| crystal | system | method | remark | result |
|---|---|---|---|---|
| surface-bound HF on silicon-terminated Mo3Si(110) | - | r2SCAN+rVV10//rev-vdW-DF2 | the same calculation in rev-vdW-DF2 missed its lab check on binding energies | G_ads (harmonic), 10 Pa, 200 °C 0.64 eV; G_ads (harmonic), 10 Pa, 300 °C 0.83 eV; G_ads (harmonic), 10 Pa, 400 °C 1.02 eV |
| P at the Σ11 (113)[1-10] symmetric tilt grain boundary in fcc Rh | interstitial, 1.19 solute atoms per nm² | DFT-r2SCAN | - | closest P-Rh approach 2.19 Å; Bader charge of the P solute 0.29 e; change in grain boundary normal expansion with respect to the clean boundary 0.10 Å |
| gas-phase dissociation AlMe(acac) → AlMe + acac | acac: acetylacetonato | r2SCAN-D4//ωB97X-D3(BJ) | not checked against measurements | bond dissociation energy (BDE) at 0 K 4.31 eV |
| Si2H6 adsorbed on Si(111), with one H on each top Si atom | coverage 0.87 per nm², intact | rev-vdW-DF2//r2SCAN+rVV10 | not checked against measurements | binding energy to the surface (negative if bound) -0.23 eV |
| amorphous phase of In-Ga-Zn-O with 2:3:1 cation stoichiometry | O atom (bonded to 1 In and 2 Ga at 1.81 to 2.09 Å), non-defective cell, melt-quench realization 2 | LAK on r2SCAN geometries | such values missed their lab check; a learned potential made the glass | C_Q(¹⁷O) 6.07 MHz |
| amorphous InGaZnO4 (cooled at 270 K/ps) | O atom (of a hydroxyl; neighbours Ga at 1.86 Å (which has 4 O); H at 0.974 Å; 0.97 Å from the defect) at interstitial H (charge -1; as a hydroxyl; nearest metals Ga at 2.2 Å, Ga at 2.3 Å, Ga at 2.6 Å, Zn at 2.7 Å and Ga at 2.8 Å) | DFT-r2SCAN | not checked against measurements; a learned potential made the glass; metals trap two of the electrons, and in HSE06 such forms are almost never as stable as charge +1; includes a lasting rearrangement of the glass; without the cell's charged background, about 0.2 eV higher per unit of positive charge; with the core hole its sign may differ | O 1s BE shift (initial state only) vs. mean O BE of the defect-free film 0.32 eV; ΔE_B(O 1s, initial state) with respect to the same site in the defect-free cell 0.89 eV |
| amorphous Al2O3 surface bearing 7.2 OH groups per nm² | reaction PCl3 → PCl2* + Cl*, 1.11 nm² supercell | r2SCAN+rVV10 | this method missed its lab check on barriers; a lower path may exist; one patch of a glass that a learned potential made; the slab has a lower form | apparent activation energy relative to the separated reactants 0.32 eV |
| H2O2 adsorbate on the clean (111) surface of iridium | intact molecule, surface coverage 0.98 nm^-2 | rev-vdW-DF2 | at best metastable, as a reacted form is lower in r2SCAN+rVV10 | shortest O-Ir bond length between adsorbate and surface 2.24 Å |
| gas-phase dissociative ionization e⁻ + Ir(chd) → Ir + chd⁺ + 2 e⁻ | chd: 1,3-cyclohexadiene | r2SCAN-D4//ωB97X-D3(BJ) | not checked against measurements; includes a large, rough spin-orbit shift | thermochemical threshold E_th(0 K) 10.37 eV |
| Ni at the coincidence-site interface formed by joining Cu(111) to Ru(0001) | A = 0.72 nm² per solute, coincidence lattice of 13:12 surface meshes, azimuthal rotation 16.1°, Ru strained by -2.7% and -2.7% | DFT-r2SCAN | not checked against measurements; an idealized interface, with no sites tried inside the Ru | segregation energy at the most stable site, relative to a substitutional site in bulk Cu (negative = favorable segregation) -0.04 eV |
| clean molybdenum (110) versus OH-terminated amorphous SiO2 (4.1 OH/nm²) | initial uptake of MoCl5 after the inhibitor trichloro(propyl)silane (100 Pa; a full layer wherever it stays), gas-phase precursor at a pressure of 10 Pa | transition-state theory on optB88-vdW//r2SCAN+rVV10 (no better than guessing on published processes) | r2SCAN+rVV10 missed its lab check on sticking probabilities; first steps on ideal surfaces, not a film's selectivity; one patch of a glass that a learned potential made; the limits are for a further step that takes 1 s or no time; the slab has a lower form; this approach missed its lab check on selectivity; uptake on Mo(110) is rough; uptake on SiO2 may be too low | lower limit of log_10[R_uptake(Mo(110))/R_uptake(SiO2)] at 250 °C -2.3; upper bound for the uptake rate on Mo(110) relative to that on SiO2, as log10, at 250 °C 0.0 |
| gas-phase dissociative electron attachment e⁻ + GeCl(NMe2) → Ge(NMe2) + Cl⁻ | - | B2GP-PLYP-D3(BJ)//ωB97X-D3(BJ) | not checked against measurements | thermochemical threshold E_th(0 K) 0.66 eV |